Simulation summary

cubic NiAl [Pm-3m, #221], in tension along [211], other stresses relaxed; r2SCAN; bond length d of the most stretched Ni–Ni pair at a tensile strain of 0% 2.860 angstrom; bond length d of the most stretched Ni–Ni pair at a tensile strain of 1% 2.890 angstrom; bond length d of the most stretched Ni–Ni pair at a tensile strain of 2.5% 2.939 angstrom; bond length d of the most stretched Ni–Ni pair at a tensile strain of 5% 3.026 angstrom; bond length d of the most stretched Ni–Ni pair at a tensile strain of 7.5% 3.118 angstrom; bond length d of the most stretched Ni–Ni pair at a tensile strain of 10% 3.213 angstrom